Computed values

crystal; case; theory; remark; net GPC (Mo, 300 °C) [atoms/nm²]; net GPC (Si, 300 °C) [atoms/nm²]
thermal ALD of Mo5Si3 on Si-terminated Mo5Si3(110) from Mo((CH3)3CN)2(N(CH3)2)2, then SiCl4, then H2; doses: 10 Pa for 2 s then 100 Pa for 10 s then 100 Pa for 10 s, with 5 s purges; a mean-field microkinetic model on rev-vdW-DF2 (worse than guessing on published processes); "this model missed its lab check; growth from the precursor alone may be false; the model has no sink for the precursor's carbon, so any that stays limits growth; some by-products' volatility is assumed; saturation is unsure, as dense layers rebuild the surface; no growth of Mo5Si3, with solid Si3N4 favoured; that may be false, as this functional puts deposition too far uphill"; 0.00; 0.0068